Computed values

Task: estimate the r2SCAN+rVV10 result for Pnma GdScO3(100) covered by Pnma NaMgF3(001).
Answer: work of separation 2.24 J/m², shortest distance across 1.97 Å and interface dipole -0.563 eV

Task: estimate the r2SCAN+rVV10 result for F-43m BAs(111)A covered by Pbcn W2C(101), coincidence cell 3.
Answer: shortest distance across 2.23 Å and interface dipole 0.164 eV